Calculated properties

| Compound | System | Method | Remark | Result |
|---|---|---|---|---|
| gaseous Mg(C13H19N2)2 (C13H19N2 has SMILES CC(C)N=c1cccccc1[N-]C(C)C) | from the solid, SG P21/c, 4 formula units in the primitive cell | rev-vdW-DF2 | - | dipole moment μ 0.31 D; average magnesium–nitrogen bond length 2.049 Å |
| gaseous Hf(NHSiH2NHSiH2(cyclo[C(CH3)CHCHCHCH]))(CH3O)(MeCp)(CH3) | - | ωB97X-D3(BJ) | - | dipole moment μ 2.18 D |
| gaseous Co(vtms)(CO)2(NO) | name: dicarbonyl(nitrosyl)(vinyltrimethylsilane)cobalt | ωB97M-V without VV10//ωB97X-D3(BJ) | spin-contaminated | μ 2.34 D |
| gaseous In(C9H15O2)3 (C9H15O2 has SMILES CCCCC(C(C)=O)=C(C)[O-]) | corresponding to a hypothetical crystal of space group P-1 with a primitive cell of 2 formula units, packed as in the Co analogue | rev-vdW-DF2 | - | dipole moment μ 2.33 D; average indium–oxygen bond length 2.153 Å |